First-principles data

1. Mg in place of one Rh atom 2.2 Å below the Rh(111) surface: rev-vdW-DF2 height of Mg relative to the top atomic plane of the clean surface -2.14 Å, deviation of the magnesium atom from the regular lattice position 0.01 Å, shortest Mg–Rh distance 2.66 Å, QTAIM charge of Mg 1.53 e, maximum relaxation distance of any host atom 0.02 Å